DFT results

Th4C5 (space group I-42d, no. 122) by DFT-r2SCAN => density 10.79 g/cm³, energy above competing phases 109 meV/atom, cohesive energy 7.16 eV/atom, states at Fermi level 0.44 per eV per atom
(001) Ni3Bi2S2 surface (space group C2/m, no. 12), non-spin-polarized by DFT-r2SCAN => work function 4.46 eV
Pb3(PO4)2 (space group C2/c, no. 15) by r2SCANh => computed least direct gap 4.56 eV, density 6.80 g/cm³, energy above competing phases -19 meV/atom; vs expt.: density = 7.43 g/cm³ (low-temperature monoclinic, single crystal, X-ray density)
Ca3As2 (space group Pnma) by DFT-r2SCAN => magnetic moment 0.00 μB per atom
CoSbO2(PO4) (space group P2/c, no. 13) by r2SCAN+U+rVV10 => volume 11.8 Å³ per atom
(110) Mn2SiO4 surface (space group I-42d, no. 122) by r2SCAN+U => ionization energy 6.29 eV
cubic BP by DFT-r2SCAN => density 2.97 g/cm³, energy above competing phases -294 meV/atom, cohesive energy 5.27 eV/atom; vs expt.: density = 2.9 g/cm³, cohesive energy = 5.04 eV per atom (heats of formation)
HgSbSe (space group R-3m) by r2SCAN+rVV10 => density 7.03 g/cm³, energy above competing phases 148 meV/atom, cohesive energy 2.10 eV/atom, states at Fermi level 0.01 per eV per atom
Sr2CrOsO6 (space group P4/mcc, no. 124) by r2SCAN+U with spin-orbit coupling => canting angle 2.00 °, weak moment per magnetic atom 0.086 μB
Al3VO6 (space group R3, no. 146) by r2SCAN+U => formation energy -3.15 eV per atom
Ni3TiTe5 (space group P-1, no. 2) by r2SCAN+rVV10 (remark: the magnetic order is undecided) => magnetic moment 0.03 μB per atom
Mg19SbCN9S2 (space group P63/mmc, no. 194) by DFT-r2SCAN => density 2.87 g/cm³, energy above competing phases 43 meV/atom, cohesive energy 3.73 eV/atom
Ni4GeAs (space group Pnma), (001) surface, no spin by DFT-r2SCAN => surface energy 1.31 J/m²
Y8Si (space group P-62m, no. 189) by DFT-r2SCAN => magnetic moment 0.00 μB per atom
SbAsS3 (space group P21/c, no. 14) by DFT-HSE06 => computed band gap 2.72 eV; vs expt.: SbAsS3 (amorphous): optical gap = 1.87 eV (film, 298 K, indirect allowed Tauc fit, after 532 nm laser illumination, optical transmission)
Fe4CoNiPd2Al8 (space group P4/mmm) by r2SCAN+rVV10 => bulk modulus 156 GPa
CuAsF5 (space group P21, no. 4) by r2SCAN+rVV10 => formation energy -2.10 eV per atom
La2ScO4 (space group I4/mmm, no. 139), non-spin-polarized by DFT-r2SCAN => volume 14.7 Å³ per atom
Fe7B3 (space group P63mc, no. 186), double counting: fixed, bands: r2scan, kelvin: 600 by r2SCAN+DMFT at 600 K with a fixed double counting => magnetic ions' share of the states at the poorer edge of the gap by DMFT, taken as 0 if there is no gap or a wide band sets it 0.00 %
Si3As2Se3 (space group P21, no. 4) by r2SCAN+rVV10 => density 4.12 g/cm³, energy above competing phases 51 meV/atom, cohesive energy 3.87 eV/atom
Ti2MoFe6 (space group I41/amd, no. 141) by DFT-r2SCAN => largest atomic moment 2.53 μB, magnetisation 1.24 T, size of the spin polarisation at Fermi level 11 %, lead of parallel spins over the best other order 166 meV per magnetic atom
Mn2NbAl (space group Fm-3m, no. 225), double counting: fixed, bands: r2scan, kelvin: 600 by r2SCAN+DMFT at 600 K with a fixed double counting, paramagnetic => paramagnet's gap by DMFT 0.0 eV, paramagnet's largest lasting local moment along one axis by DMFT 0.80 μB, largest instantaneous local moment along one axis by DMFT 2.02 μB
MgRh3 (space group Imm2, no. 44) by r2SCAN+DMFT at 600 K with a fixed double counting, paramagnetic => paramagnet's gap by DMFT 0.0 eV, mass enhancement by DMFT 1.19, electronic heat capacity coefficient γ by DMFT, per formula unit 6.3 mJ/(mol K²), largest instantaneous local moment along one axis by DMFT 1.21 μB, paramagnet's largest lasting local moment along one axis by DMFT 0.09 μB
MgZn3Te4 (space group I-42m, no. 121) by DFT-HSE06 => volume 30.1 Å³ per atom